DFT results

Formula & System & Method & Shortest H-Mo distance [Å] & Bader charge of the H solute [e] & Voronoi volume of the H solute [Å³] \\
\hline
H solute occupying an interstitial site at a Σ75 (3 -4 0)/(2 -11 10) asymmetric boundary in bcc Mo, θ = 52.2° & site ranked 24 of 210 by stability with a machine-learned interatomic potential (1 = most stable), 0.67 solute atoms/nm² & DFT (r2SCAN) & 1.91 & -0.52 & 10.9 \\